At the GGA-PBEsol level, rhombohedral AgCO3 (space group #167) shows a formation energy of -0.89 eV/atom.
According to r2SCAN meta-GGA, trigonal Sc4ZrTiO2 (space group #164) (2 + 2 superlattice) has a density of states within about 0.4 eV of the Fermi level of 0.862 states/eV per atom.
According to rSCAN, monoclinic ZrSnS2TeSe (space group #9) (1 + 1 superlattice) (remark: doubtful: it includes the strain energy of another functional's geometry) has a formation energy of -0.90 eV/atom.
At the RPA@r²SCAN level, hexagonal KAuAl2O4 (space group #187) (1 + 1 superlattice) shows a formation energy of -2.25 eV/atom.